First-principles data

Compound; Symmetry; System; Theory; Remark; E_f [eV per atom]
MgPt₂Ni; P4/mmm, tetragonal; ferromagnetic order; hybrid DFT (HSE06); doubtful: it includes the strain energy of another functional's geometry; -0.7
SrPtMnGe₂; I-4m2, tetragonal; -; DFT (LDA); doubtful; -0.5
Rb2NbBr2I4; C2/m; -; vdW-DF3-opt1; doubtful: it includes the strain energy of another functional's geometry; -1.4
Sc₆CuAuAl₄; I4/mmm, tetragonal; -; DFT (r2SCAN); -; -0.5
RuPtNi₃Al₅; P4mm, tetragonal; -; DFT (LDA); doubtful: it includes the strain energy of another functional's geometry; -0.7
Ba₂IrZnSe₆; Fm-3m, cubic; -; SOGGA11; -; -0.6
InGaSb₂; P3m1, trigonal; -; DFT (r2SCAN); -; -0.2
Mg₂Ta₂O₇; C2/m, monoclinic; -; DFT (r2SCAN); -; -3.1
Sc₅Ga₃N₈; P2/m, monoclinic; -; vdW-DF-cx; doubtful: it includes the strain energy of another functional's geometry; -1.6
Ca3MgZn2N2Bi2; Pm; -; DFT (PBEsol); -; -0.6
Ta₂W₃TiC₆; P4mm, tetragonal; -; PET-OMat-S (machine-learned potential); -; -0.3
Ti₃MoC₄; R-3m, rhombohedral; -; vdW-DF-cx; doubtful: it includes the strain energy of another functional's geometry; -0.8
YIr₂Zn₃; P6/mmm, hexagonal; -; hybrid DFT (HSE06); -; -0.5
Mo₃WS₈; Imm2, orthorhombic; -; rVV10; -; -1.0
Li2PbPH; Cmcm; -; hybrid DFT (HSE06); doubtful: it includes the strain energy of another functional's geometry; -0.2
Hg₃S₂Se; P6₃mc, hexagonal; -; DFT (r2SCAN); doubtful; -0.2